Simulation summary

crystal, symmetry, functional, states at the Fermi level per eV per atom of its element (Mn 3d), states at the Fermi level per eV per atom of its element (Zn 3d)
L12 Zn3Mn, Pm-3m, r2SCAN, 0.79, 0.008